α-cristobalite SiO2(101) with 4.9 single silanols per nm², band of the symmetric C-H stretch of CH3 bonded to C (mixed with the symmetric C-H stretch of CH2 bonded to C and N; 2 modes per cell) at the reacting site after the step O-H* + SiMe3(NEt2) → O-SiMe2(NEt2)* + CH4, 1.6 nm² cell; r²SCAN+rVV10 (remark: not checked against measurements; the product may have lower forms); infrared intensity (per cell, field normal to the surface): 9.0 km/mol